First-principles data

We ran HSE06 + Boltzmann transport with a constant relaxation time on LuRuGe (space group Pnma) (r2SCAN structure, axes b < a < c) (remark: the same calculation in r2SCAN missed its lab check on Hall coefficients for a constant mean free path; so anisotropic that a polycrystal's value can lie far from the mean) and found that its low-field ordinary Hall constant at 295 K for a field applied along the a direction (positive if hole-like) is 1.06 ×10⁻¹⁰ m³/C, its weak-field ordinary Hall coefficient at 295 K with the magnetic field along the b axis is 7.18 ×10⁻¹⁰ m³/C, its RH (ordinary, B → 0, B ∥ c, T = 295 K, negative if electron-like) is 3.81 ×10⁻¹⁰ m³/C and its 295 K ordinary Hall coeff. (low field, avg. over directions, − for electrons, + for holes) is 4.02 ×10⁻¹⁰ m³/C.
When Me-amd adsorbed on Al/Sc-terminated Al3Sc(111) (Me-amd: N,N'-dimethylacetamidinate) is calculated with rev-vdW-DF2, the q_Bader(ads) is -2.24 e, the ΔΦ (after minus before adsorption) at one adsorbate per 1.16 nm² is -0.54 eV and the top harmonic vibrational frequency of the adsorbed species is 2996 1/cm.
We ran B2GP-PLYP-D3(BJ)//ωB97X-D3(BJ) on gaseous SiFCl2 (name: dichlorofluorosilyl radical) and found that its IP_ad is 8.13 eV and its AEA is 2.72 eV.
We ran DFT (r2SCAN) on an O atom (bonded to 1 In, 1 Ga and 2 Zn; 2.92 Å from the defect) at an O vacancy (charge +2; the missing O was bonded to 1 In and 2 Zn; nearest metals In at 2.3 Å, Zn at 2.5 Å, Zn at 2.8 Å, Ga at 3.2 Å and Ga at 3.4 Å) in low-density amorphous InGaZnO4 (4.75 g/cm³) (remark: such values missed their lab check; a learned potential made the glass) and found that its ¹⁷O quadrupolar coupling constant C_Q is 1.14 MHz and its electric field gradient asymmetry parameter is 0.42.
We ran DFT (r2SCAN) on Ta at the Σ17 (530)[001] STGB in bcc Mo (one solute atom per 0.87 nm²) (remark: only its sign was checked against measurements) and found that its Rice-Wang ΔW_sep per solute, most favorable free-surface site on either side of the fracture (< 0 embrittling) is 0.09 eV and its segregation-induced change in ideal work of fracture per unit area, solute at its most stable site on either fracture surface is 0.02 J/m^2.
We ran transition-state theory on ωB97M(2)//PBE0-D3(BJ) on the gas-phase reaction Te(NMe2)2 + NH3 → Te(NH2)(NMe2) + HNMe2 (remark: not checked against measurements; the barrier from the reactants' complex may be much higher) and found that its log10 of the pseudo-first-order rate constant in s⁻¹ at 100 Pa of co-reactant and 200 °C is -6.8, its log10 of the pseudo-first-order rate constant in s⁻¹ at 100 Pa of co-reactant and 300 °C is -5.2 and its log10 of the pseudo-first-order rate constant in s⁻¹ at 100 Pa of co-reactant and 400 °C is -4.0.
We ran CCSD(T)//PBE0-D3(BJ) on the gas-phase reaction HfF4(AsH3) → HfF4 + AsH3 (remark: not checked against measurements) and found that its reaction enthalpy for bond cleavage at 298 K is 29.9 kJ/mol.
When gaseous SiCl3(OtBu) (name: (tert-butoxy)trichlorosilane) is calculated with PBE0-D3(BJ)//ωB97X-D3(BJ) (remark: not checked against measurements), the vertical ionization potential is 10.36 eV, the IP_ad is 9.72 eV, the AEA is 0.36 eV and the vertical photodetachment energy of the anion is 2.57 eV.
When an O atom (bonded to 2 Ga and 1 Zn at 1.87 to 1.96 Å) in amorphous In-Ga-Zn oxide (In:Ga:Zn = 1:3:2) (defect-free, quenched sample 2) is calculated with HSE06 on r2SCAN geometries (remark: such values missed their lab check; a learned potential made the glass), the ¹⁷O quadrupolar coupling constant C_Q is 5.54 MHz.
When the reaction Ti(C2H5)F3* → Ti(C2H4)F3* + H* on Al-terminated Al3Ti(110) is calculated with RPBE//rev-vdW-DF2 (remark: the barrier may be too low, as DFT didn't follow the whole path), the activation energy from the adsorbed reactant is 0.68 eV.
We ran PBEsol + Boltzmann transport with a constant mean free path on Lu4C7 (space group P21/c) (r2SCAN structure, axes a < c < b) (remark: not checked against measurements; its Fermi surface is small, so slight doping could change this greatly; it has a gap, or nearly one, in some functional, so may be no metal) and found that its three-axis average of the transverse orbital MR at a field-mean free path product of 100 T nm is 1.2 %, its three-axis average of the transverse orbital MR at a field-mean free path product of 1000 T nm is 74 %, its longitudinal orbital magnetoresistance Δρ/ρ at Bℓ = 100 T nm, averaged over three axes is 0.25 % and its longitudinal orbital magnetoresistance Δρ/ρ at Bℓ = 1000 T nm, averaged over three axes is 2.4 %.
We ran r2SCAN+rVV10 on the reaction MoO2Cl2 → MoOCl2* + O* at a full inhibitor layer of pyridine (bound by pyridine → C5H4N* + ½ H2; 4.7 per nm²) on bare W(110) (1.48 nm² cell) (remark: not checked against measurements; the inhibitors move aside, over an unknown barrier; the top may be a constrained point on the way into the layer) and found that its ETS relative to the separated reactants is -0.76 eV and its ETS(inhibited) − ETS(uninhibited), each at its best site is 4.27 eV.